Computed values

1. gaseous Ir(CO)⁺, triplet, cation of: carbonyliridium: PBE0-D3(BJ)//ωB97X-D3(BJ) (remark: the singlet is spin-contaminated, so the true gap is probably about twice this) electronic energy of the singlet state with respect to the triplet state 0.22 eV
2. HfO₂:Y (Pca2₁, 6.25% cation-site substitution, 1.56% of O sites vacant for charge balance), (111) layer strained biaxially by +3%, random alloy modelled by a single Hf₃₀Y₂O₆₃ SQS, no domain walls, long axis as 1 and polarization direction as 3, fluorite taken as the nonpolar reference: r2SCAN (remark: not checked against measurements) elastic constant C11 97 GPa, elastic constant C22 323 GPa, elastic constant C33 328 GPa, elastic constant C23 69 GPa, elastic constant C13 -15 GPa, elastic constant C12 7 GPa
3. gas-phase dissociative ionization e⁻ + GaMe(NCO) → GaMe⁺ + NCO + 2 e⁻: r2SCAN-D4//ωB97X-D3(BJ) (remark: not checked against measurements) thermochemical threshold E_th(0 K) 10.74 eV
4. CoSi₂(111) without adsorbates, its outer trilayer consisting of one Co plane between two Si planes, C atom (in CO; bonded to O, and to Co of the surface) of reacted Co(CO)3(NO) (split into C2CoNO3 (on Co and Si) and CO (on Co)), 0.91 nm⁻² coverage: r2SCAN ΔSCF on r2SCAN+rVV10 geometries (remark: its lab check passed, but had no case like this; other products may be lower) BE(C 1s) relative to the Fermi edge with single-line experimental calibration 285.99 eV
5. reaction Ru(acac)2(CO)2* → Ru(acac)2(CO)* + CO* on Ru(0001) precovered with 5.7 NH per nm², 1.59 nm² cell, acac: acetylacetonate: optB88-vdW//rev-vdW-DF2 (remark: the same calculation in rev-vdW-DF2 missed its lab check on clean surfaces' barriers; any barrier to entering the layer is left out) E_TS − E(gas-phase reactant) -2.08 eV
6. vacancy-compensated Ca-doped Hf₀.₅Zr₀.₅O₂ (monoclinic, P21/c) with 3.12% Ca on cation sites and 1.56% vacancies on O sites, epitaxially strained to the (001) plane of the polar phase at +1% biaxial strain, in its own lowest-energy orientation, single Zr₁₆Hf₁₅CaO₆₃ SQS: r2SCAN+rVV10 mass density ρ 7.692 g cm⁻³, effective polar optical phonon frequency 336 cm⁻¹
7. clean Cu(111), MoO2Cl2 adsorbed on a full inhibitor layer of ethanol (bound by EtOH → C2H5O* + ½ H2; 4.7 per nm²), less one molecule per cell,, 1.48 nm² supercell: transition-state theory on rev-vdW-DF2//r2SCAN+rVV10 (remark: not checked against measurements; a better pose may have been missed; the inhibitors move aside, over an unknown barrier; with estimated vibrations) Arrhenius activation energy of molecular desorption at 400 °C 1.18 eV, log10 of the rate coefficient for molecular desorption in s⁻¹ at 250 °C 6.0, log10 of the rate coefficient for molecular desorption in s⁻¹ at 400 °C 8.6, log10 of the rate coefficient for molecular desorption in s⁻¹ at 550 °C 10.2
8. Ti(HF)NF₂* on N/Ti-terminated TiN(100): rev-vdW-DF2 (remark: a bond is so stretched that an adsorbate may be little more than its pieces; some starts fell apart, so it may be short-lived) adsorbate Ti–N bond length 1.72 Å
9. monoclinic HfO2 (P21/c), interstitial Fe, charge +2, spin 2, about Ci symmetry, nucleus: Hf with 7 O at 2.03 to 2.24 Å, 3.79 Å from the atom with the most spin, mean of 2 alike: r2SCAN on HSE06 geometries local spin population from Voronoi analysis 0.005 electrons
10. C (Fd-3m), Ni on C's site, charge +1, 1 unpaired electron, no free-carrier scattering: r2SCAN + T-matrix and Boltzmann transport (remark: this method missed its lab check on dopants that give free carriers; leaves out scattering by the defect's spin or reorientation; rough, as its spin state depends on the k-points; rough, as a distortion around the defect is nearly unstable) k_L (300 K, defect conc. 1e17 cm⁻³) 2230 W m⁻¹ K⁻¹, κ_L at 300 K with 1 × 10¹⁸ defects/cm³ 1980 W m⁻¹ K⁻¹, 300 K lattice thermal conductivity at a defect density of 1E19 cm-3 1170 W m⁻¹ K⁻¹, k_ph (300 K, defect conc. 1e20 cm⁻³) 297 W m⁻¹ K⁻¹, lattice part of the thermal conductivity at 300 K with 1 × 10²¹ defects per cm³ 44.3 W m⁻¹ K⁻¹
11. aqueous oxidation of the Ge-Ge bond of Ge(SiH3)2(OH)-GeH3 (a cluster model of SiGe) by HO2⁻, extra explicit H2O: 3, etchant: 1 mol/L, mechanism: one-step oxidation: ωB97M-V/SMD//B3LYP-D4 (remark: this method missed its lab check) reactant-complex free energy at 25 °C, referenced to the free reactants 12.4 kJ mol⁻¹, Gibbs energy of the transition state relative to the separated reactants (2 Ge-O bonds form, Ge-Ge breaks, O-O breaks and H transfer, 25 °C) 79.6 kJ/mol, Gibbs energy ΔG of the post-reactive complex relative to the reactants at infinite separation (25 °C) -344.5 kJ mol⁻¹
12. isolated neutral P–Tc atom pair, lowest-energy electronic solution found, vs. two non-interacting atoms: scalar-relativistic Hartree-Fock (remark: not checked against measurements) E_int at R = 0.5 Å 1209.3 eV, E_int at R = 0.6 Å 695.0 eV, E_int at R = 0.7 Å 427.3 eV, E_int at R = 0.8 Å 271.1 eV, E_int at R = 0.9 Å 172.6 eV, E_int at R = 1 Å 109.6 eV
13. antipolar orthorhombic (Pbca) HfO₂ doped with 3.12 cat.% Mg, charge-compensated by oxygen vacancies on 1.56% of the O sites, epitaxially strained to the (001) plane of the polar phase at +3% biaxial strain, in its own lowest-energy orientation, single Hf₃₁MgO₆₃ SQS: r2SCAN+rVV10 cell volume normalized per cation site 33.89 Å3, mean in-plane stress (tensile positive) 10.7 GPa
14. 1,3-dimethylimidazol-2-ylidene adsorbed on Mo(110), with half a layer of O in threefold hollows (2×1), coverage 0.89 per nm², intact: rev-vdW-DF2 (remark: not checked against measurements) binding energy to the surface (negative if bound) -1.78 eV
15. the Ru vacancy on Al/Ru-terminated Os2Al3-type Ru2Al3(112), ideal cut, lowest-energy termination: r2SCAN (remark: not checked against measurements; uses lower magnetic states in which it wasn't relaxed; this ideal face wouldn't be stable in equilibrium) effective attempt frequency ν* (Vineyard) for migration along [-110] 15 THz, magnitude of the imaginary frequency at the saddle point, along [-110] 2.9 THz
16. La-doped wurtzite Al₀.₈₃Sc₀.₁₇N with La on 4.17% of cation sites, zero external stress, random alloy modelled by one Al₃₈Sc₈La₂N₄₈ SQS, no domain walls: HSE06 (remark: the same calculation in r2SCAN+rVV10 missed its lab check) piezoelectric charge coefficient (d33) 10.0 pm/V, piezoelectric charge coefficient (d31) -4.0 pm/V, piezoelectric charge coefficient (d15) -3.9 pm/V, clamped-film piezoelectric coefficient d33,f along c 6.54 pm/V